Calculated properties

| Compound | Space group | Case | Functional | Remark | Result |
|---|---|---|---|---|---|
| HfFeNiSi2 | I-4m2 | - | optPBE-vdW | - | calculated band-gap energy 0.00 eV |
| CoNi<sub>3</sub>Al<sub>2</sub> intermetallic | P2/m | - | HSE | - | net magnetic moment μ 0.56 Bohr magnetons per atom |
| Al<sub>3</sub>P<sub>2</sub>As | I-4m2 | +1% biaxial strain in the (110) plane, other dimensions held | GFN1-xTB (tight binding) | - | strain energy E<sub>s</sub> 2.011 meV per atom; ⟨σ<sub>∥</sub>⟩ (tension positive) 1.455 GPa |
| potassium sodium cadmium telluride (KNaCdTe<sub>2</sub>) | I-4m2 | - | r²SCAN | - | unit-cell parameter a 4.705 Å; lattice constant c 15.37 Å; theoretical density 4.193 g/cm³; mean nearest-neighbor separation 3.145 Å; average nearest-neighbor distance around K (CN = 8) 3.912 Å |
| Pb<sub>4</sub>S<sub>3</sub>O | Pm | - | rVV10 | - | theoretical density 7.367 g/cm³; mean nearest-neighbor separation 2.674 Å; unit-cell parameter a 6.002 Å; lattice parameter b 5.885 Å; lattice constant c 6.006 Å; conventional unit-cell parameter β 91.08 deg |
| BiSbTe<sub>5</sub> | Cm | - | r2SCAN+D3(BJ) | doubtful | static dielectric constant κ 45.2 |
| wurtzite BeSe | P63mc | -1.5% biaxial strain in the (11-20) plane | PET-OMat-S (machine-learned potential) | - | mean atomic volume 17.0 Å³ per atom |
| ordered Zn<sub>0.5</sub>Cd<sub>0.5</sub>Al<sub>1.5</sub>Ga<sub>0.5</sub>O<sub>4</sub> | P-1 | - | r2SCAN+D3(BJ) | - | ΔE<sub>f</sub> -2.46 eV atom⁻¹ |